DFT results

Compound, Space group, Theory, "Optical dielectric constant (real part, 633 nm)", Imaginary part of the relative permittivity at 633 nm
Ag5Zn5Ga2, No. 12, r²SCAN, -26, 20